Calculated properties

Formula; Symmetry; Method; Result
RbTl3U2Se6; C2/m; r2SCAN+rVV10; "electrons per atom (filled shells, U 5f) 2.9; band centre from the valence band top (filled shells, U 5f) -0.83 eV; electrons per atom (filled shells, Se 4p) 4.5; band centre from the valence band top (filled shells, Se 4p) -2.49 eV"
BaBiO2(NO3); Cm; r2SCAN meta-GGA; "electrons per atom (filled shells, Ba 5p) 5.9; band centre from the valence band top (filled shells, Ba 5p) -10.86 eV; electrons per atom (filled shells, Bi 6s) 1.6; band centre from the valence band top (filled shells, Bi 6s) -8.22 eV; electrons per atom (filled shells, Bi 6p) 1.5; band centre from the valence band top (filled shells, Bi 6p) -2.86 eV"
CsAg2ClF2; P2_1/m; r2SCAN+rVV10; "electrons per atom (filled shells, Cs 5p) 5.9; band centre from the valence band top (filled shells, Cs 5p) -6.08 eV; electrons per atom (filled shells, Ag 4d) 9.9; band centre from the valence band top (filled shells, Ag 4d) -1.82 eV; electrons per atom (filled shells, Cl 3p) 5.5; band centre from the valence band top (filled shells, Cl 3p) -2.47 eV"
LiSmEu2O4; Pnma; r2SCAN meta-GGA; "electrons per atom (filled shells, Sm 5d) 1.4; band centre from the Fermi level (filled shells, Sm 5d) -5.41 eV; electrons per atom (filled shells, Eu 5d) 1.0; band centre from the Fermi level (filled shells, Eu 5d) -5.06 eV; electrons per atom (filled shells, Eu 4f) 6.9; band centre from the Fermi level (filled shells, Eu 4f) -0.28 eV"
Pd7GeSb2; I4/mmm; r2SCAN meta-GGA; "electrons per atom (filled shells, Sb 5s) 1.6; band centre from the Fermi level (filled shells, Sb 5s) -10.31 eV; electrons per atom (filled shells, Sb 5p) 3.3; band centre from the Fermi level (filled shells, Sb 5p) -4.19 eV"
MgPt7Ge2Bi2; I4/mmm; r2SCAN meta-GGA; "electrons per atom (filled shells, Pt 5d) 9.1; band centre from the Fermi level (filled shells, Pt 5d) -3.20 eV; electrons per atom (filled shells, Ge 4s) 1.5; band centre from the Fermi level (filled shells, Ge 4s) -8.66 eV; electrons per atom (filled shells, Ge 4p) 2.6; band centre from the Fermi level (filled shells, Ge 4p) -3.60 eV"
AgTeO4; Cccm; r2SCAN meta-GGA; "electrons per atom (filled shells, O 2p) 4.9; band centre from the valence band top (filled shells, O 2p) -3.69 eV"
LaPdPtZn2; Imm2; r2SCAN meta-GGA; "electrons per atom (filled shells, La 5d) 2.3; band centre from the Fermi level (filled shells, La 5d) -2.75 eV; electrons per atom (filled shells, La 4f) 0.2; band centre from the Fermi level (filled shells, La 4f) -2.21 eV; electrons per atom (filled shells, Pd 4d) 9.5; band centre from the Fermi level (filled shells, Pd 4d) -2.90 eV"
LaCrGeO5; Pbam; r2SCAN+U; "electrons per atom (filled shells, Ge 4s) 0.6; band centre from the valence band top (filled shells, Ge 4s) -8.47 eV; electrons per atom (filled shells, Ge 4p) 1.0; band centre from the valence band top (filled shells, Ge 4p) -5.46 eV; electrons per atom (filled shells, O 2p) 4.9; band centre from the valence band top (filled shells, O 2p) -3.47 eV"
Ag2HgSiTe4; I-42m; r2SCAN+rVV10; "electrons per atom (filled shells, Ag 4d) 9.9; band centre from the valence band top (filled shells, Ag 4d) -4.05 eV; electrons per atom (filled shells, Hg 5d) 10; band centre from the valence band top (filled shells, Hg 5d) -7.14 eV; electrons per atom (filled shells, Si 3p) 2.5; electrons per atom (filled shells, Te 5s) 1.8"
C18H30Cl2O2P2PtS2; P-1; r2SCAN+rVV10; "electrons per atom (filled shells, Cl 3p) 5.4; band centre from the valence band top (filled shells, Cl 3p) -2.67 eV"
RbPaOCl4; C2/m; r2SCAN+rVV10; "electrons per atom (filled shells, Rb 4p) 6.0; band centre from the valence band top (filled shells, Rb 4p) -8.40 eV; electrons per atom (filled shells, Pa 6d) 1.7; band centre from the valence band top (filled shells, Pa 6d) -2.41 eV; electrons per atom (filled shells, Pa 5f) 1.5; band centre from the valence band top (filled shells, Pa 5f) -1.40 eV"